BaCr(AsO4)2 in C2/m was studied in r2SCAN+U, where its energy above hull (E_hull) equals 28 meV/atom and its density ρ equals 4.58 g cm⁻³.